DFT results

TiHf4CN4 in Cm, neutral native carbon interstitial (C_i), 30-atom cell | DFT (PBE) | electronic density of states near the Fermi level (within about 0.4 eV): 0.281 states/eV per atom
NbTaC in P2/m | DFT (PBEsol) | electronic density of states near the Fermi level (within about 0.4 eV): 0.386 states/eV per atom
MoNbGe2Si2 in Pm | AM05 | electronic density of states near the Fermi level (within about 0.4 eV): 0.338 states/eV per atom
PtSrGe3 in I4mm, substitutional calcium on the strontium site (Ca_Sr), 11.1% Ca | r2SCAN meta-GGA | electronic density of states near the Fermi level (within about 0.4 eV): 0.303 states/eV per atom
VNbTaN3 in Amm2, substitutional carbon on the nitrogen site (C_N) (next to 2 Ta and 4 V), 16.7% C | BLYP (remark: doubtful) | electronic density of states near the Fermi level (within about 0.4 eV): 0.333 states/eV per atom
Ir2P in Fm-3m | rVV10 | electronic density of states near the Fermi level (within about 0.4 eV): 0.345 states/eV per atom
Al2Fe4WV in P4/mmm | DFT (PBEsol) (remark: doubtful) | electronic density of states near the Fermi level (within about 0.4 eV): 0.586 states/eV per atom | spin polarization around the Fermi energy: 36.39 %
ordered TiS1.5Se0.5 in P3m1, neutral selenium vacancy (V_Se), 24-atom cell | r2SCAN meta-GGA (remark: doubtful) | electronic density of states near the Fermi level (within about 0.4 eV): 0.397 states/eV per atom
anti-CdI2-type Ta2C, under -1.5% of biaxial strain in the (0001) plane | DFT (PBE) | electronic density of states near the Fermi level (within about 0.4 eV): 0.262 states/eV per atom
Si5C in Imm2, neutral C vacancy, 30-atom cell | GFN1-xTB (tight binding) (remark: doubtful: the average over energy may be far from the value at the Fermi level itself, and can even change the other way) | electronic density of states near the Fermi level (within about 0.4 eV): 0.166 states/eV per atom
WTaCN in Pmm2, under -2% of biaxial strain in the (001) plane (on the ordered crystal's own axes) | r2SCAN meta-GGA | electronic density of states near the Fermi level (within about 0.4 eV): 0.088 states/eV per atom
Ca5Si3 in Fmmm, substitutional nickel on the silicon site (Ni_Si) (8-fold site), 1 in 12 | DFT (PBE) | electronic density of states near the Fermi level (within about 0.4 eV): 0.479 states/eV per atom
Pt3ZrSi4 in Pm, substitutional niobium on the zirconium site (Nb_Zr), under -3% of biaxial strain in the (001) plane (on the ordered crystal's own axes), 1 in 4 | DFT (PBE) | electronic density of states near the Fermi level (within about 0.4 eV): 0.433 states/eV per atom
Cr3Si-type AlNb3 | MS2 | electronic density of states near the Fermi level (within about 0.4 eV): 1.262 states/eV per atom
AlTi in Pmmm, substitutional zinc on the titanium site (Zn_Ti) (next to 5 Al and 7 Ti), 8.33% Zn | DFT (PBE) | electronic density of states near the Fermi level (within about 0.4 eV): 0.896 states/eV per atom
Ni2PdCo3Fe6 in Cmmm | DFT-LDA | electronic density of states near the Fermi level (within about 0.4 eV): 1.108 states/eV per atom | spin polarization around the Fermi energy: -26.99 % | largest on-site spin moment: 2.546 μB
Al4AgNi2Ru in R-3m | DFT (PBE) | electronic density of states near the Fermi level (within about 0.4 eV): 0.314 states/eV per atom
Al in Fm-3m | revPBE | electronic density of states near the Fermi level (within about 0.4 eV): 0.400 states/eV per atom
Fe3C in Pnma, substitutional cobalt on the iron site (Co_Fe) (13-fold site), 1 in 24 | r2SCAN meta-GGA | electronic density of states near the Fermi level (within about 0.4 eV): 0.552 states/eV per atom | spin polarization around the Fermi energy: -38.47 % | net spin magnetisation per cell: 50.31 μB | largest on-site spin moment: 2.260 μB
Ta2SeS3, sheet | DFT (PBE) (remark: doubtful) | electronic density of states near the Fermi level (within about 0.4 eV): 0.599 states/eV per atom
LiYAlSi2 in Imm2, neutral Li-on-Al antisite, 35-atom cell | RPBE | electronic density of states near the Fermi level (within about 0.4 eV): 0.439 states/eV per atom
OsTiP in P-62m | LAK | electronic density of states near the Fermi level (within about 0.4 eV): 0.534 states/eV per atom
Si3C in P3m1, B substituting for C, 1 in 9 | DFT (PBEsol) | electronic density of states near the Fermi level (within about 0.4 eV): 0.197 states/eV per atom
ordered Sn0.25Si0.25Ge0.5 in Pm | r2SCAN meta-GGA | electronic density of states near the Fermi level (within about 0.4 eV): 0.042 states/eV per atom